- CdS [F-43m], temperature: 300: Boltzmann equation in PET-MAD, on a structure that the potential relaxed and DFT didn't MLIP-BTE fraction of phonon thermal conductivity arising from intermode tunneling at 300 K 1.32 %, fractional four-phonon scattering rate Γ4/Γ_tot of heat-carrying phonons at 300 K from the Boltzmann transport equation (BTE) using an ML interatomic potential 41.9 %, phonon mean-free-path at a normalised accumulated thermal conductivity of 0.5 at 300 K (Peierls–Boltzmann equation, ML interatomic potential) 162.3 nm, 300 K lattice thermal conductivity (LTC) along a from the Peierls–Boltzmann equation using a machine-learned potential 14.02 W/m·K, bb component of the lattice thermal conductivity tensor at 300 K (BTE with MLIP force constants) 14.02 W/m·K, lattice thermal conductivity κL in the c direction at 300 K from the phonon BTE with a machine learning interatomic potential 14.02 W/m·K [measured: CdS (greenockite, P63mc): thermal conductivity = 14 W/(m K) (in the basal plane); CdS (wurtzite, P63mc): thermal conductivity = 0.2 W/(cm K) (along c)]
- CeZr7O16 [P1], temperature: 300: Boltzmann equation in PET-OMat, on a structure that the potential relaxed and DFT didn't MLIP-BTE fraction of phonon thermal conductivity arising from intermode tunneling at 300 K 22.78 %, fractional four-phonon scattering rate Γ4/Γ_tot of heat-carrying phonons at 300 K from the Boltzmann transport equation (BTE) using an ML interatomic potential 3.4 %, phonon mean-free-path at a normalised accumulated thermal conductivity of 0.5 at 300 K (Peierls–Boltzmann equation, ML interatomic potential) 21.5 nm, 300 K lattice thermal conductivity (LTC) along a from the Peierls–Boltzmann equation using a machine-learned potential 3.86 W/m·K, bb component of the lattice thermal conductivity tensor at 300 K (BTE with MLIP force constants) 3.83 W/m·K, lattice thermal conductivity κL in the c direction at 300 K from the phonon BTE with a machine learning interatomic potential 3.92 W/m·K
- sulvanite-type Cu3TaSe4 [P-43m], temperature: 300: Boltzmann equation in PET-MAD, on a structure that the potential relaxed and DFT didn't MLIP-BTE fraction of phonon thermal conductivity arising from intermode tunneling at 300 K 1.61 %, fractional four-phonon scattering rate Γ4/Γ_tot of heat-carrying phonons at 300 K from the Boltzmann transport equation (BTE) using an ML interatomic potential 16.9 %, phonon mean-free-path at a normalised accumulated thermal conductivity of 0.5 at 300 K (Peierls–Boltzmann equation, ML interatomic potential) 179.3 nm, 300 K lattice thermal conductivity (LTC) along a from the Peierls–Boltzmann equation using a machine-learned potential 5.77 W/m·K, bb component of the lattice thermal conductivity tensor at 300 K (BTE with MLIP force constants) 5.77 W/m·K, lattice thermal conductivity κL in the c direction at 300 K from the phonon BTE with a machine learning interatomic potential 5.77 W/m·K
- RbSrBi [P4/nmm], temperature: 300: Boltzmann equation in PET-MAD, on a structure that the potential relaxed and DFT didn't MLIP-BTE fraction of phonon thermal conductivity arising from intermode tunneling at 300 K 6.46 %, fractional four-phonon scattering rate Γ4/Γ_tot of heat-carrying phonons at 300 K from the Boltzmann transport equation (BTE) using an ML interatomic potential 12.7 %, phonon mean-free-path at a normalised accumulated thermal conductivity of 0.5 at 300 K (Peierls–Boltzmann equation, ML interatomic potential) 6.1 nm, 300 K lattice thermal conductivity (LTC) along a from the Peierls–Boltzmann equation using a machine-learned potential 0.89 W/m·K, bb component of the lattice thermal conductivity tensor at 300 K (BTE with MLIP force constants) 0.89 W/m·K, lattice thermal conductivity κL in the c direction at 300 K from the phonon BTE with a machine learning interatomic potential 0.49 W/m·K